DFT results

Q: What does r2SCAN give for Fe2TiO5 (P-1, #2)?
A: The site magnetic moment (max.) is 3.86 μB, the magnetic polarization J is 0.00 T and the magnetic energy difference ΔE = E_other − EFM (lowest-energy other order) is -76 meV per magnetic atom.

Q: What does r2SCAN give for Mn2FeSi (F-43m, #216)?
A: The site magnetic moment (max.) is 2.96 μB, the magnetic polarization J is 0.52 T and the modulus of the electron spin polarization P(EF) is 100 %.

Task: estimate the r2SCAN result for Mn3Al2Ge (C2/m, #12).
Answer: site magnetic moment (max.) 3.23 μB, magnetic polarization J 0.00 T, modulus of the electron spin polarization P(EF) 0.00 % and magnetic energy difference ΔE = E_other − EFM (lowest-energy other order) -76 meV per magnetic atom

Task: estimate the r²SCAN+U result for CrGeO4 (I41md, #109).
Answer: site magnetic moment (max.) 1.84 μB, magnetic polarization J 0.41 T, modulus of the electron spin polarization P(EF) 100 % and magnetic energy difference ΔE = E_other − EFM (lowest-energy other order) 30 meV per magnetic atom